a-HfO2 on monolayer MoS2, added Cl atom (bonded to 3 Mo at 2.50 to 2.81 Å; 1.2 Å into the monolayer MoS2 from the interface) at Cl on S's site with added H (charge 0; spin moment 2 μB; 0.5 Å into the monolayer MoS2 from the interface) in a stack by HSE06 on HSE06+D3(BJ) geometries (remark: one small model of the interface) → intrinsic-atomic-orbital (IAO) charge of Cl (ground state) -0.33 e
tetragonal (P42/nmc) HfO2 with Si on 6.25% of the cation sites and Sn on 6.25% of the cation sites, stress-free, one quasi-random Hf28Si2Sn2O64 cell by DFT (LDA) (remark: not checked against measurements; the tetragonal cell is distorted, and is tetragonal only on average) → mean optical permittivity 5.03
reaction RuCp2(g) + 25/3 O3(g) → Ru(s) + 10 CO2(g) + 5 H2O(g) by r2SCAN+rVV10//rev-vdW-DF2 (remark: this method missed its lab check, putting depositions too far uphill) → electronic reaction energy -67.23 eV, reaction free energy with each gas at 1 bar (200 °C) -70.62 eV, reaction free energy with each gas at 1 bar (300 °C) -71.42 eV, reaction free energy with each gas at 1 bar (400 °C) -72.20 eV
AlN, boron–vacancy defect pair (B_Al–V_N), charge +1, Cs symmetry, local vibrational mode: the highest of 2 by DFT-r2SCAN (remark: may lie within the host's longitudinal optical band) → isotope shift of the harmonic wavenumber (¹⁰B in place of ¹¹B at the defect's B) 27.6 cm-1, isotope shift of the harmonic wavenumber (¹⁵N in place of ¹⁴N at an N 1.53 Å from the defect's B) -4.0 cm-1